Compound & Symmetry & Method & Atomic volume [Å³ per atom] \\
\hline
Co$_{2}$GeSiTa$_{8}$ & P422 & HSE06 & 16 \\